Simulation summary

formula, space group, system, theory, remark, result
AgAlTe2, P-3m1, -, DFT-PBE, -, elastic Debye temperature 149.8 K
orthorhombic ordered Hf₀.₂₅Ti₀.₇₅Si, Pmmm, -, DFT-PBEsol, -, energy of formation -0.58 eV/atom
BiAlO2Te, I4mm, -, SevenNet-l3i5 (machine-learned potential), -, volume 19.7 Å³/atom
SnGeTe2, C2/m, C2/m order, DFT (LDA), doubtful: it includes the strain energy of another functional's geometry, energy of formation -0.14 eV/atom
trigonal ordered In₀.₇₅Al₀.₂₅N, P3m1, in the unit cell of Ga₃AlN₄, DFT-PBEsol, -, calculated smallest direct gap 0.702 eV
Cd3MgZn2O6, P31m, +0.5% uniaxial strain along [11-20], DFT-PBEsol, -, volume 13.9 Å³/atom
orthorhombic Nb₃CrN₄, Imm2, -, DFT (r2SCAN), -, density of states at the Fermi level 0.350 states/eV per atom
monoclinic ordered SrHf₀.₅Zr₀.₅O₃, P2₁/c, +2.4% biaxial (001) strain at constant perpendicular cell length, DFT (r2SCAN), -, mean electron mass 0.66 m_e